Computed values

r2SCAN gives Li4MnCrN4 (Pmmn) a theoretical band gap of 0.45 eV.

r2SCAN predicts that tetragonal MgBeO<sub>2</sub> (magnesium beryllium oxide) (P-4m2) has a theoretical band gap of 5.24 eV.

HSE06 gives trigonal Fe<sub>2</sub>Sn<sub>3</sub>S<sub>6</sub> (iron tin sulfide) (P31m) a theoretical band gap of 1.57 eV.

r2SCAN predicts that rhombohedral LiAuF<sub>6</sub> (lithium gold fluoride) (R-3c) has a theoretical band gap of 2.68 eV.

r2SCAN+U predicts that Cs2CoO3 (P-6m2) has a theoretical band gap of 1.54 eV.

HSE06 predicts that Cr2I3Br3 (P1) has a theoretical band gap of 2.14 eV.

HSE06 gives orthorhombic Hf<sub>2</sub>SrO<sub>4</sub>F<sub>2</sub> (Pbcn) a theoretical band gap of 5.85 eV.

HSE06 gives Ca3O(CN2)2 (P-3m1) a theoretical band gap of 5.02 eV.

HSE06 predicts that tetragonal NaPaF<sub>6</sub> (sodium protactinium fluoride) (P4<sub>2</sub>/m) has a theoretical band gap of 6.41 eV.

r2SCANh gives monoclinic NbSr<sub>2</sub>O<sub>3</sub>N (P2<sub>1</sub>) a theoretical band gap of 2.27 eV.

HSE06 gives trigonal KGeIO<sub>6</sub> (P312) a theoretical band gap of 4.64 eV.

PBE predicts that hexagonal Hg (P6/mmm) (spin polarization neglected) has a theoretical band gap of 0.00 eV. Experimentally, Hg (solid) has a band gap of 0 eV (a metal, no gap).